{"formula": "Pd3Ag2", "sg": "R-3m", "xc": "r2SCAN", "incompressibility [GPa]": 148}
{"formula": "SnAs₃", "sg": "R3̄m, rhombohedral", "xc": "r2SCAN", "incompressibility [GPa]": 43}
{"formula": "SiTeS", "sg": "C2/m, monoclinic", "xc": "HSE06", "computed energy gap [eV]": 2.45}
{"formula": "MgSn₂B₂O₈(110)", "sg": "P1̄, triclinic", "xc": "r2SCAN+rVV10", "ionisation energy [eV]": 7.09}
{"formula": "InTaO₃", "sg": "C2/m, monoclinic", "xc": "r2SCAN", "formation enthalpy [eV/atom]": -2.42}
{"formula": "BaIr₂O₆", "sg": "P3̄1m, trigonal", "xc": "HSE06", "volume [Å^3/atom]": 15.1}
{"formula": "La₂Pd₄Al₃", "sg": "C2/m, monoclinic", "xc": "r2SCAN", "ρ_calc [g/cc]": 6.53, "energy above the convex hull of competing phases [meV/atom]": 281, "cohesive energy of the solid [eV/atom]": 4.51, "DOS at the Fermi level [per eV per atom]": 0.45}
{"formula": "In₂GeTe", "sg": "I4̄2d, tetragonal", "case": "start: r²SCAN", "xc": "GW (G0W0 from r2SCAN)", "computed energy gap [eV]": 0.44}
{"formula": "CaBi₂O₄", "sg": "C2/m, monoclinic", "xc": "HSE06", "computed direct band gap [eV]": 4.10, "computed Eg (with SOC) [eV]": 3.80, "ρ_calc [g/cc]": 6.71, "energy above the convex hull of competing phases [meV/atom]": 30}
{"formula": "Ca₆SnO₈", "sg": "Fm3̄m, cubic", "xc": "r2SCAN", "formation energy of a surface O vacancy [eV]": 4.03}
{"formula": "BiMoO₄", "sg": "Pnna, orthorhombic", "case": "neutral vacant bismuth site", "xc": "r2SCAN", "change in net spin moment caused by a single vacancy [μB]": -1.71}
{"formula": "SmBiTe₃", "sg": "R3m, rhombohedral", "xc": "r2SCAN+rVV10", "remark": "4f moments left out", "net spin moment [μB per atom]": 0.00}
{"formula": "BaTiN₂", "sg": "P4/nmm, tetragonal", "xc": "a learned potential, harmonic, on a structure that the potential relaxed and DFT didn't", "wavenumber of the lowest-lying q = 0 optical phonon computed with an ML potential (negative for an unstable mode) [cm⁻¹]": 84, "maximum phonon frequency at Γ from a machine-learned interatomic potential (no NAC) [cm⁻¹]": 797, "lowest vibrational wavenumber among modes that double the unit cell (machine-learned force field, negative when imaginary) [cm⁻¹]": 47, "frequency of the most unstable phonon mode with a machine-learned interatomic potential (negative, or 0 if all modes are stable) [cm⁻¹]": 0, "maximum phonon frequency (machine-learning potential) [cm⁻¹]": 819, "average phonon frequency from a machine-learning interatomic potential [cm⁻¹]": 333}
{"formula": "Cu₂CdGeTe₂Se₂", "sg": "C2, monoclinic", "xc": "r2SCAN", "volume [Å^3/atom]": 25.8}
{"formula": "Cs₂SrI₄", "sg": "I4/mmm, tetragonal", "xc": "HSE06", "computed direct band gap [eV]": 4.78}
{"formula": "CuSbS2", "sg": "Pnma", "xc": "r2SCAN", "modulus of elasticity in shear [GPa]": 9, "tensile modulus [GPa]": 23}
{"formula": "Cu₃Sn₄", "sg": "C2/m, monoclinic", "xc": "r2SCAN+rVV10", "net spin moment [μB per atom]": 0.00}
{"formula": "La₂GaN₃(101̄)", "sg": "C2/c, monoclinic", "xc": "r2SCAN", "specific surface energy [J/m²]": 1.07}
{"formula": "Ti2GeSi3", "sg": "Pmmn", "xc": "revTPSS", "volume [Å^3/atom]": 14.3}
{"formula": "Cu₂₃Ag₁₇(001)", "sg": "P1, triclinic", "xc": "RPBE", "specific surface energy [J/m²]": 0.73}
{"formula": "Hg₂CdTe₂Se", "sg": "Cmc2₁, orthorhombic", "xc": "HSE06+D3", "computed direct band gap [eV]": 0.56, "computed Eg (with SOC) [eV]": 0.33, "ρ_calc [g/cc]": 7.44, "energy above the convex hull of competing phases [meV/atom]": 35}
{"formula": "HfPt₈", "sg": "I4/mmm, tetragonal", "xc": "r2SCAN", "net spin moment [μB per atom]": 0.00}
{"formula": "Ni", "xc": "PBEsol", "formation enthalpy [eV/atom]": 0.00}
{"formula": "CdAs₂", "sg": "I4₁22, tetragonal", "xc": "r2SCAN+rVV10", "incompressibility [GPa]": 48}
{"formula": "Mn₅Ir", "sg": "Cmmm, orthorhombic", "xc": "r2SCAN", "formation enthalpy [eV/atom]": -0.23}
{"formula": "CrNi₆Sn", "sg": "P6̄m2, hexagonal", "xc": "r2SCAN", "incompressibility [GPa]": 181}
{"formula": "Y₂MgTe₄", "sg": "Imma, orthorhombic", "xc": "r2SCAN+rVV10", "volume [Å^3/atom]": 31.9}
{"formula": "Hf36SnSi17C18", "sg": "P-6m2", "xc": "r2SCAN", "volume [Å^3/atom]": 15.6}
{"formula": "ordered Hf₀.₂Zr₀.₈C(112)", "sg": "I4/mmm, tetragonal", "xc": "PBEsol", "specific surface energy [J/m²]": 2.26}
{"formula": "SmInS₃", "sg": "R3c, rhombohedral", "xc": "r2SCAN+rVV10", "modulus of elasticity in shear [GPa]": 19, "tensile modulus [GPa]": 52}
{"formula": "Na₂ZnSnS₄", "sg": "Pc, monoclinic", "xc": "r2SCAN", "formation enthalpy [eV/atom]": -0.99}
{"formula": "Cd₂Sn₂Sb₃As", "sg": "C2, monoclinic", "case": "zinc interstitial", "xc": "the study of a defect (r2SCAN+rVV10, against HSE06's band edges)", "mid-gap defect formation energy in the most favourable chemical-potential limit [eV]": 1.36, "interstitial E_f at EF = Eg/2 (elemental chemical potential) [eV]": 0.98}